{"compound": "Y2PdAu8", "space_group": "Immm, no. 71", "method": "r2SCAN", "volume-normalized absorption cross section of a small nanosphere in water (400–700 nm) [μm²/μm³]": 19, "volume-normalized absorption cross section of a small nanosphere in water (700–1350 nm) [μm²/μm³]": 6.8}
{"compound": "La2PtZn2", "space_group": "C2/m, no. 12", "method": "r2SCAN", "volume-normalized absorption cross section of a small nanosphere in water (400–700 nm) [μm²/μm³]": 28, "volume-normalized absorption cross section of a small nanosphere in water (700–1350 nm) [μm²/μm³]": 4.7}
{"compound": "YPSe2S2", "space_group": "P-1", "method": "r2SCAN+rVV10", "Bader volume averaged over Y sites [Å3]": 15.1, "Bader volume averaged over P sites [Å3]": 12.0, "Bader volume averaged over Se sites [Å3]": 32.0, "Bader volume averaged over S sites [Å3]": 29.2}
{"compound": "Ba3SrGe2O8", "space_group": "P-3m1", "method": "r2SCAN shifted to the HSE06 gap", "refractive index at 589 nm (E ⊥ c)": 1.81, "n (E ∥ c, λ = 589 nm)": 1.88}